Calculated properties

## Pd2Al3 (P-3m1, No. 164)
PBEsol on rescaled r2SCAN geometries results
remark: not checked against measurements
bulk ballistic conductance per area at 300 K (along [11-20]): 0.558 ×10¹⁵ S/m²